r2SCAN+rVV10 gives lanthanum-doped HfO2 in the polar Pca2_1 phase, La on 12.5% of cation sites with compensating V_O on 3.12% of O sites ((111) film, biaxial strain ε = 0%, one Hf28La4O62 quasirandom cell, lowest-lying unconstrained +P to −P path found, 32 f.u.) (remark: not checked against measurements) a switching barrier of 101.6 meV per formula unit.